O4 Pb3 Zn1 (#107)
functional: optB88-vdW
lowest zone-center optical phonon frequency (negative if imaginary): 67.35 cm⁻¹

Al2 Cd1 O6 Sn1 (#164), (0001) biaxial strain, ε = +1.5%
functional: rev-vdW-DF2
lowest zone-center optical phonon frequency (negative if imaginary): 67.04 cm⁻¹

In1 N4 Sc1 Y2 (#10), biaxially strained by -2.4% in the (001) plane, cell otherwise fixed
functional: PBEsol
lowest zone-center optical phonon frequency (negative if imaginary): 114.2 cm⁻¹

SnSeTe, sheet
functional: LDA
lowest zone-center optical phonon frequency (negative if imaginary): 27.66 cm⁻¹

Hf2 O10 Ti2 Zr1 (#160)
functional: PET-OMat-S (machine-learned potential)
lowest zone-center optical phonon frequency (negative if imaginary): -176.1 cm⁻¹

hcp Ru, (0001) biaxial strain, ε = +0.75%
functional: PBEsol
lowest zone-center optical phonon frequency (negative if imaginary): 195.6 cm⁻¹

Mg1 N2 Si1 (#160), (0001) biaxial strain, ε = +1.5%
functional: PET-OMat-S+D3(BJ) (machine-learned potential)
lowest zone-center optical phonon frequency (negative if imaginary): 218.4 cm⁻¹

Cd1 Hg1 Se2 (#115)
functional: r2SCAN
lowest zone-center optical phonon frequency (negative if imaginary): 23.99 cm⁻¹

Si1 Ti1 (#65), (010) biaxial strain, ε = +1%
functional: PBEsol
lowest zone-center optical phonon frequency (negative if imaginary): 155.9 cm⁻¹

4H-SiC (#186), (0001) biaxial strain, ε = +1%
functional: non-SCC DFTB (tight binding)
lowest zone-center optical phonon frequency (negative if imaginary): 198.9 cm⁻¹

Na2ZnHfO4 (C2/m), +2.4% shear strain between [010] and [100]
functional: r2SCAN
lowest zone-center optical phonon frequency (negative if imaginary): 107.5 cm⁻¹

Al1 Ga1 N1 Sb1 (#160)
functional: PBE
lowest zone-center optical phonon frequency (negative if imaginary): 68.20 cm⁻¹